formula  symmetry  method  remark  volume [Å³ per atom]
B6Nb2Sc  P6/mmm, no. 191  PET-OMat-S (machine-learned potential)  -  9.4
AuMgPdPt  Pmmm, no. 47  r²SCAN+D3(BJ)-ATM  -  15.6
CaGaAlS4  Cmcm  TM  doubtful: the cell isn't fully relaxed  22.5
Cd2HgTe4Zn  Amm2, no. 38  DFT (LDA)  -  32.0
Ga3Ge3S2Sb3Se  P31m, no. 157  vdW-DF3-opt2  -  26.1
FScSe  P63/mmc, no. 194  DFT-PBEsol  -  15.5
CaO4Sn3  P-62c, no. 190  DFT-r2SCAN  -  17.2
CuIn  P63/mmc, no. 194  DFT-r2SCAN  -  18.6